DFT results

Compound; System; Theory; Remark; Indium-115 quadrupolar coupling C_Q [MHz]
amorphous InGaZnO4 of low density (5.53 g/cm³); In atom (bonded to 6 O at 2.11 to 2.34 Å), defect-free, quenched sample 5; r²SCAN with semicore states; "such values missed their lab check, which had only other elements; a learned potential made the glass"; 180